Cu on the Al sublattice at the Σ5 (310)[001] symmetric tilt GB of Cu3Au-type Al3Sc (substituting on the most compressed Al site, one solute atom per 1.06 nm²) was studied in r2SCAN (remark: not checked against measurements), where its segregation energy from a substitutional site in bulk Al3Sc (negative if bound) equals -0.35 eV.